Simulation summary

zinc-blende InP [F-43m], Be on In's site next to N on P's site, charge +2, Cs symmetry by r2SCAN meta-GGA => Be-N bond distance at the defect in the 64-site cell with one k-point 1.543 Å, total magnetic moment (spin contribution) 1 μ_B